[PBE] calcium metatantalate in C2/m: crystal density = 6.49 g/cc, E_compound − E_competing phases = 25 meV/atom, E_coh = 7.09 eV/atom
[the learned potential PET-OMATPES, at its own relaxed structure and not DFT's] LiNiP in Pnma: volume from machine-learning force field relaxation without DFT refinement = 12.21 Å3/atom, formation energy (MLIP relaxation, no DFT) = -0.721 eV/atom, energy above hull (E_hull) from relaxation with only a machine learning interatomic potential = -20 meV/atom
[PBE] PbHfF7 in Pm: cell volume per atom = 17.2 Å3/atom
[r²SCAN+U] SrV8O20 in P2: net spin moment = 0.00 μB/atom
[r2SCAN] Ba2MnIF5 in Immm: largest local moment = 4.24 Bohr magnetons, J_s = 0.00 T, energy gain of the FM state over the most stable alternative spin configuration = -12.1 meV per magnetic atom
[vdW-DF-cx] 6R-lead iodide in R-3m: net spin moment = 0.00 μB/atom
[r2SCAN] Ta5Ir3C in P63/mcm: crystal density = 17.96 g/cc, E_compound − E_competing phases = 46 meV/atom, E_coh = 8.26 eV/atom, DOS(E_F) = 0.86 per eV per atom
[PBE] Hf3Ta5Rh10Al2 in P4/mmm: cell volume per atom = 15.9 Å3/atom
[r2SCAN] Ti2RuCu in Fm-3m: cell volume per atom = 14.4 Å3/atom
[r²SCAN+U] NiMnO3 in Cmmm: ΔE_f = -1.52 eV/atom
[HSE06] NaFeIr2O8 in P2/c: computed energy band gap = 1.52 eV
[r²SCAN+U] manganese orthogermanate in Fd-3m: crystal density = 5.22 g/cc [expt.: Mn2GeO4 (δ, Sr2PbO4 type, Pbam): density 5.68 g/cm³ (X-ray density)]
[r2SCAN] Nd2Zn4Sb2As3 in R-3m: cell volume per atom = 24.7 Å3/atom
[PBE] beryllium fluoride in P4_2/mmc: ΔE_f = -3.19 eV/atom [expt.: BeF2 (amorphous, glass): formation enthalpy -244.3 kcal/mol (298 K, fluorine bomb calorimetry)]
[PBE] SrNb2O4 in Pmc2_1: cell volume per atom = 13.7 Å3/atom
[HSE06] RbSbAsF7 in P-1: computed smallest valence-to-conduction band separation at the same k-point = 5.58 eV
[PBE] CaCdPb in P63mc: net spin moment = 0.00 μB/atom
[PBE] Ba2Ta4O11 in Pm: cell volume per atom = 13.5 Å3/atom
[r2SCAN] YbNi2 in Fd-3m: largest local moment = 0.27 Bohr magnetons, J_s = 0.17 T, Fermi-level spin polarization magnitude = 70 %, energy gain of the FM state over the most stable alternative spin configuration = 5 meV per magnetic atom
[PBE] Pd5Pt4Pb in Cmmm: net spin moment = 0.00 μB/atom
[rev-vdW-DF2] NaSnN in P63mc: ΔE_f = -0.18 eV/atom
[PBE] KNaMo2O6 in Fm-3m: net spin moment = 0.00 μB/atom
[r2SCAN] EuOs2Ge2 in I4/mmm: net spin moment = 1.38 μB/atom
[r2SCAN] Ba6Zn5Ga5Si2 in P-6m2: cell volume per atom = 28.1 Å3/atom